Computed values

With r2SCAN, we obtain for monoclinic CsRbBi₂S₄ in C2 (remark: without LO-TO splitting) a top zone-centre optical mode of 305 cm⁻¹. Calculations on trigonal WMoSi₂C₄ in P3m1 (+2% uniaxial deformation along [0001], cell otherwise fixed) with PET-OMat-S (machine-learned potential) (remark: without LO-TO splitting) yield a top zone-centre optical mode of 759 cm⁻¹. With PBEsol, we obtain for tetragonal MgPbC₄N₄S₄ in I4̄ (fixed MgHgC₄N₄S₄ cell) (remark: without LO-TO splitting) a top zone-centre optical mode of 2151 cm⁻¹. Calculations on hexagonal Sc₂MoB₆ in P6/mmm with PET-OMAD-S (machine-learned potential) (remark: without LO-TO splitting) yield a top zone-centre optical mode of 868 cm⁻¹. Calculations on orthorhombic Mg₃Co₂Cu in Cmmm with HSE06 (remark: without LO-TO splitting) yield a top zone-centre optical mode of 333 cm⁻¹. With LDA, we obtain for cubic NiZnAs in F4̄3m (remark: without LO-TO splitting) a top zone-centre optical mode of 232 cm⁻¹. Calculations on orthorhombic selenium(IV) oxide in Pmc2₁ with HSE06+D3 (remark: without LO-TO splitting) yield a top zone-centre optical mode of 961 cm⁻¹. Calculations on trigonal GaSb₃N₃As in P3m1 with r2SCAN (remark: without LO-TO splitting) yield a top zone-centre optical mode of 587 cm⁻¹. Calculations on orthorhombic K₂Li₂SnTe₄ in Fmm2 (ε_biax = +1.2% in the (001) plane) with PBEsol (remark: without LO-TO splitting) yield a top zone-centre optical mode of 364 cm⁻¹. Calculations on hexagonal Sc₂CSb in P6₃/mmc with r2SCAN (remark: without LO-TO splitting) yield a top zone-centre optical mode of 535 cm⁻¹. With PBEsol, we obtain for Ag3VTe4 in P-43m (+1% biaxial strain in the (110) plane) (remark: without LO-TO splitting) a top zone-centre optical mode of 258 cm⁻¹. Calculations on NaZnCl3 in R-3 with HISS (remark: without LO-TO splitting) yield a top zone-centre optical mode of 263 cm⁻¹.